{"compound": "Si(100)-(2×1), with one Br on each dimer atom", "system": "one impact of a neutral 35 eV Ar atom, incident along the normal, aimed at a point 0.1 Å from the highest Si atom, on a line that passes 0.77 Å from Br 2.1 Å above the top and 0.10 Å from Si at the top, slab at 0 K", "method": "r2SCAN meta-GGA", "remark": "not checked against measurements; a longer run might end differently; one trajectory, not a mean", "net energy change of the relaxed slab plus any departed species at rest, relative to the pristine slab and the free projectile [eV]": 2.40}
{"compound": "clean Si₀.₅Ge₀.₅(100)-p(2×2) surface with buckled dimers", "system": "one impact of a neutral 25 eV Ar atom, incident along the normal, aimed at a point 0.1 Å from the middle of the widest gap between the top atoms, on a line that passes 0.51 Å from Ge 2.9 Å below the top and 1.52 Å from Ge 4.3 Å below the top, slab at 0 K", "method": "r2SCAN meta-GGA", "remark": "not checked against measurements; one trajectory, not a mean; too near zero to tell its sign", "net energy change of the relaxed slab plus any departed species at rest, relative to the pristine slab and the free projectile [eV]": 0.01}
{"compound": "bare Cu(111) surface", "system": "one impact of a neutral 75 eV Ar atom, incident along the normal, aimed at a point 0.1 Å from the highest Cu atom, on a line that passes 0.10 Å from Cu at the top and 1.36 Å from Cu 2.1 Å below the top, slab at 0 K", "method": "RPBE on r²SCAN geometries", "remark": "not checked against measurements; the pseudopotentials make the closest collision's repulsion too high; a longer run might end differently; one trajectory, not a mean", "net energy change of the relaxed slab plus any departed species at rest, relative to the pristine slab and the free projectile [eV]": 1.10}
{"compound": "amorphous SiO2 with 1.4 free OH per nm²", "system": "one impact of a neutral 35 eV Ar atom, incident along the normal, aimed at a point 0.1 Å from the highest Si atom, on a line that passes 1.28 Å from O at the top and 1.96 Å from H 0.1 Å above the top, slab at 0 K", "method": "r2SCAN meta-GGA", "remark": "not checked against measurements; a longer run might end differently; one trajectory, not a mean; a learned potential made the glass", "net energy change of the relaxed slab plus any departed species at rest, relative to the pristine slab and the free projectile [eV]": 3.06}
{"compound": "bare monoclinic HfO₂(1̄11) slab", "system": "one impact of a neutral 50 eV Ar atom, incident along the normal, aimed at a point 0.1 Å from the highest atom, which is O, on a line that passes 0.10 Å from O at the top and 1.82 Å from Hf 0.9 Å below the top, slab at 0 K", "method": "RPBE on r²SCAN geometries", "remark": "not checked against measurements; one trajectory, not a mean", "net energy change of the relaxed slab plus any departed species at rest, relative to the pristine slab and the free projectile [eV]": 1.19}
{"compound": "monolayer of MoS2", "system": "one impact of a neutral 50 eV Ar atom, incident along the normal, aimed at a point 0.1 Å from the highest atom, which is S, on a line that passes 0.10 Å from S at the top and 1.73 Å from Mo 1.6 Å below the top, slab at 0 K", "method": "r²SCAN+rVV10 on r²SCAN geometries", "remark": "not checked against measurements; one trajectory, not a mean", "net energy change of the relaxed slab plus any departed species at rest, relative to the pristine slab and the free projectile [eV]": 6.04}